{"compound": "orthorhombic manganese tetraboride (MnB4)", "space_group": "Pnnm", "method": "PBEsol", "phonon-limited current spin polarization P, maximized over direction [%]": 0.00, "unsigned mean current spin polarisation with phonon scattering alone [%]": 0.00, "lowest principal resistivity ρ_min at room temperature (phonon scattering only) [μΩ-cm]": 21.48}
{"compound": "L10 manganese aluminum", "method": "PBEsol", "phonon-limited current spin polarization P, maximized over direction [%]": 0.00, "unsigned mean current spin polarisation with phonon scattering alone [%]": 0.00, "lowest principal resistivity ρ_min at room temperature (phonon scattering only) [μΩ-cm]": 13.68}
{"compound": "BaMn2Ge2", "space_group": "I4/mmm", "method": "PBEsol", "phonon-limited current spin polarization P, maximized over direction [%]": 0.00, "unsigned mean current spin polarisation with phonon scattering alone [%]": 0.00, "lowest principal resistivity ρ_min at room temperature (phonon scattering only) [μΩ-cm]": 72.20}
{"compound": "MgMnGe", "space_group": "P4/nmm", "method": "PBEsol", "phonon-limited current spin polarization P, maximized over direction [%]": 0.00, "unsigned mean current spin polarisation with phonon scattering alone [%]": 0.00, "lowest principal resistivity ρ_min at room temperature (phonon scattering only) [μΩ-cm]": 72.56}
{"compound": "cubic GdPd3", "space_group": "Pm-3m", "method": "PBEsol", "phonon-limited current spin polarization P, maximized over direction [%]": 0.00, "unsigned mean current spin polarisation with phonon scattering alone [%]": 0.00, "lowest principal resistivity ρ_min at room temperature (phonon scattering only) [μΩ-cm]": 9.83}
{"compound": "Fe2MnAl", "space_group": "I4/mmm", "method": "PBEsol", "remark": "relaxed again into space group I4/mmm", "phonon-limited current spin polarization P, maximized over direction [%]": 0.00, "unsigned mean current spin polarisation with phonon scattering alone [%]": 0.00, "lowest principal resistivity ρ_min at room temperature (phonon scattering only) [μΩ-cm]": 165.43}
{"compound": "GdPb3", "space_group": "Pm-3m", "method": "PBEsol", "phonon-limited current spin polarization P, maximized over direction [%]": 0.00, "unsigned mean current spin polarisation with phonon scattering alone [%]": 0.00}
{"compound": "orthorhombic FeIr2", "space_group": "Cmmm", "method": "PBEsol", "phonon-limited current spin polarization P, maximized over direction [%]": 0.00, "unsigned mean current spin polarisation with phonon scattering alone [%]": 0.00, "lowest principal resistivity ρ_min at room temperature (phonon scattering only) [μΩ-cm]": 39.86}